Simulation summary

| Compound | Space group | System | Functional | Change of the net moment by a vacancy [μB] |
|---|---|---|---|---|
| hexagonal V2MnS3 | P63/mcm, #193 | neutral vacant Mn site | r²SCAN | 3.22 |
| orthorhombic AlGaMgO4 | Imma, #74 | neutral vacant O site | r²SCAN | 0.00 |
| LiBeVO4 | I-4 | neutral O vacancy | r²SCAN+U | 2 |
| monoclinic PaInO4 | P2/c, #13 | neutral vacant O site | r²SCANh | 0.00 |